Computed values

At the vdW-DF2 level, a two-dimensional (2D) nanosheet of monoclinic Ge2ZrF8 (space group No. 12) (1 layer) shows a cleavage energy Ecl of 0.39 J/m².
According to SCAN+rVV10, a sheet of SiSe2 (space group P-4m2) (2 layers) has a cleavage energy Ecl of 0.24 J/m².
At the LDA level, a two-dimensional (2D) nanosheet of rhombohedral BiSbSe2Te (space group No. 160) (2 layers) shows a cleavage energy Ecl of 0.42 J/m².
According to rVV10, a sheet of TaSnSSe3 (space group Pm) (2 layers) has a cleavage energy Ecl of 0.41 J/m².